Calculated properties

Compound & Theory & Remark & log10 of the effective first-order rate constant in s⁻¹ for 100 Pa of coreactant at 200 °C & log10 of the effective first-order rate constant in s⁻¹ for 100 Pa of coreactant at 300 °C & log10 of the effective first-order rate constant in s⁻¹ for 100 Pa of coreactant at 400 °C \\
\hline
the gas-phase reaction AlMeCl2 + HF → AlFCl2 + CH4 & transition-state theory on CCSD(T)//PBE0-D3(BJ) & not checked against measurements; the reactants first form a complex; the barrier from the reactants' complex may be much higher & 3.4 & 3.2 & 3.1 \\
gas-phase reaction RhCl(PF3)2 + H2 → RhH(PF3)2 + HCl & transition-state theory on r2SCAN-D4//ωB97M-V & not checked against measurements; the saddle lies below the separated products; oxidative addition wasn't searched & -2.7 & -0.7 & 0.6 \\